r2SCAN+rVV10 run on GeCl4 adsorbed on Ru(0001)-(2×2)-O with 0.25 ML O in hcp hollows, adsorbed as the whole molecule, 0.99 per square nanometre (remark: at best metastable, as a reacted form is lower in r2SCAN+rVV10) finished: shortest bond from adsorbate Cl to surface Ru = 2.52 Å, largest change in Ge-Cl bond length on adsorption = 0.085 Å